{"compound": "fcc Cu Σ9 (221)[1-10] symmetrical tilt grain boundary with Ru impurity", "system": "Cu-site substitution at the site of greatest compression, GB area per solute 0.77 nm²", "method": "DFT-r2SCAN", "remark": "this method missed its lab check", "segregation energy ΔE_seg from a bulk Cu substitutional site (negative if bound) [eV]": 0.05}